DFT results

- AgAu2Ga [F-43m]: GGA-PBEsol average volume per atom 17 Å³ per atom
- SnGeSSe, sheet, +1% uniaxial strain along a shortest lattice vector: WC (remark: doubtful: the k-points may have missed a band edge, or a crossing of bands) electron affinity χ 3.7 eV
- ordered InTe0.5Se0.25S0.25, 2D slab, uniaxially strained by -1.5% along a shortest lattice vector: r2SCAN+rVV10 (remark: doubtful) ionization potential (IP) 5.5 eV
- ScTaO4 [Cmmm]: MACE-MPA-0 (machine-learned potential) average volume per atom 12 Å³ per atom